HSE06 hybrid DFT predicts that Bi on Sn's site in rutile SnO2 (space group P42/mnm) (charge 0, spin 1/2, about D2h symmetry, nucleus: O with 2 Sn at 2.05 Å and 1 Bi at 2.18 Å, 2.18 Å from the atom with the most spin, mean of 4 alike) has a ¹⁷O A-tensor eigenvalue of smallest magnitude of -55.1 MHz, a principal component of A(¹⁷O) with the second-largest magnitude of -55.5 MHz, a principal component of A(¹⁷O) with the largest absolute value of -111 MHz and a core spin-polarisation contribution to A_iso(¹⁷O) of 14.7 MHz.
CCSD(T)//ωB97X-D3(BJ) predicts that the gas-phase dissociative ionization e⁻ + Mo(CO)3(PH3) → Mo(CO)3 + PH3⁺ + 2 e⁻ (remark: not checked against measurements) has a thermodynamic energy threshold E_thr at 0 K of 11.09 eV.